Simulation summary

crystal  space group  system  functional  result
As2 Ba1 Tc2  I4/mmm  -  r2SCAN+rVV10  energy of formation -0.6 eV/atom
F6 Li2 Zr1  C2/c  -  r2SCAN  energy of formation -3.7 eV/atom
Cs1 F7 Rh1  C2/m  -  r2SCAN  volume 18 Å³/atom
Cd3 Fe1 O16 S4  Pm  -  r2SCAN  density 4.47 g/cm³; cohesive energy 4.22 eV/atom
Cl6 Cs2 Li1 Sc1  R-3m  -  r2SCAN+rVV10  bulk modulus 24 GPa
O6 Tc2 Ti1  P-31m  -  HSE06  volume 10 Å³/atom
Li8 O9 Sb2  P-1  spin-unpolarized  r2SCAN  density 4.02 g/cm³; cohesive energy 4.31 eV/atom
F7 K1 Sc2  Cmmm  -  PBE0  net moment 0.0 μB/atom
NiO2  R-3m  -  r2SCAN  net moment 0.0 μB/atom
Ag3 Bi3 Ca2 S8  R-3m  -  r2SCAN  density 5.91 g/cm³; energy above competing phases 7 meV/atom; cohesive energy 3.55 eV/atom
Ba2 O6 Sb1 Tb1  Fm-3m  -  HSE06  density 7.19 g/cm³; energy above competing phases -90 meV/atom
LiSi2B  I-42d  -  PBE  volume 13 Å³/atom